PBEsol gives HgSnN2(11-20) in R3m (t_film = 7.1 Å) an ionization energy of 5.26 eV.
PBE predicts that LaY in R3m has a near-Fermi-level density of states (DOS, window half-width ≈ 0.2 eV) of 1.567 states/eV per atom.
PBEsol predicts that TaSiC2(11-20) in R3m (t_film = 6.4 Å) has an electron affinity of 4.16 eV.
PBEsol predicts that TiGe3O8 in P3m1 has a mean atomic volume of 21.7 A^3/atom.
revPBE predicts that a Cd_{Al} center (site 1 of 2) in GaAlN2 in P3m1 (substitution level 1/8) (remark: doubtful) has a total spin magnetic moment of the cell of 0.375 Bohr magnetons and a maximum local spin moment of 0.046 Bohr magnetons.
PBE gives Ge3C in P3m1 a near-Fermi-level density of states (DOS, window half-width ≈ 0.4 eV) of 0.203 states/eV per atom.
PBE+D3(BJ) predicts that a Cr_{Mo} center in WMoSe4 in P-6m2 (substitution level 1/4) (remark: doubtful) has a length of lattice vector a of 3.267 Å, a lattice parameter c of 12.72 Å, a ⟨d⟩ from the doped site to its 6 NNs of 2.451 Å and a relative change in mean atomic volume of -0.859 %.
PBEsol gives a N_{O} center (next to 1 In and 3 Zn) in MgZn2In2O6 in R3m (16.7% N doping) a length of lattice vector a of 3.394 Å, a lattice parameter c of 41.79 Å, a ⟨d⟩ from the doped site to its 4 NNs of 2.066 Å and a relative change in mean atomic volume of -1.130 %.
LDA gives a neutral Sn vacancy (next to 4 Ge) in SnGe in P-3m1 (32-atom cell) a near-Fermi-level density of states (DOS, window half-width ≈ 0.4 eV) of 0.191 states/eV per atom.
PET-OMAD-S (machine-learned potential) gives V12CdHgGe2 in Fm-3 a bulk modulus of 169 GPa.
When Bi2Te3 (R-3m) is measured, the electron mass is 0.58 m_e (tetradymite, density-of-states). r2SCAN+D3(BJ) gives α-Bi2Te3 a m_e* of 0.12 m_0.
PBE predicts that a (110) slab of MnNi2Si (thickness ≈ 8 Å, Fe substituted for the outermost Mn) has a near-Fermi-level density of states (DOS, window half-width ≈ 0.2 eV) of 0.853 states/eV per atom, a spin polarisation in the vicinity of the Fermi level of -38.14 % and a maximum local spin moment of 3.286 Bohr magnetons.
r2SCAN predicts that a neutral Sn vacancy in Hf2CSn MAX phase in P63/mmc (32-atom cell) has a near-Fermi-level density of states (DOS, window half-width ≈ 0.4 eV) of 0.398 states/eV per atom.
LDA gives PbHgS2(11-20) in R3m (t_film = 8.2 Å) (remark: doubtful: it includes the strain energy of another functional's geometry) a surface energy γ of 0.31 J/m².
r2SCAN+rVV10 gives Al substituting for Si (site 4 of 4) in W3MoSi8 in P2/m (1 in 16) (remark: doubtful) a near-Fermi-level density of states (DOS, window half-width ≈ 0.4 eV) of 0.166 states/eV per atom.
PBEsol gives PdNiSi2 in Pmc21 (remark: doubtful: it includes the strain energy of another functional's geometry) a formation enthalpy of -0.59 eV atom⁻¹.